DFT results

compound, space group, method, bulk modulus K [GPa]
GdIr3B2, P6/mmm, r²SCAN, 263
tetragonal Ag2PdSc, I4/mmm, r²SCAN, 118
monoclinic MoCa2O5, C2, r²SCAN, 80
tetragonal BiGa24Nb7, P4/mmm, r²SCAN, 121
monoclinic Ti4C3, C2/m, GGA-PBEsol, 206
tetragonal Pd2Ta3, I4/mmm, GGA-PBEsol, 220
Nb2FeCo3, P63/mmc, r²SCAN, 185
orthorhombic TiLa2N3, Immm, r²SCAN, 148